Ta2Cr3CN4 [Amm2] by PBEsol -> volume 9.1 Å^3/atom
TaMoS3Te [P3m1] by r2SCAN+rVV10 -> formation energy per atom -0.94 eV atom⁻¹
yttrium tantalum sulfide YTaS4 [P-4m2] by MACE-MPA-0 (machine-learned potential) (remark: without LO-TO splitting) -> highest phonon wavenumber at q = 0 (without LO–TO splitting) 314 cm-1
ordered Ge0.5Si0.5O2 [P-421m], (100) plane strained biaxially by +2.4% by PBEsol -> volume 8.9 Å^3/atom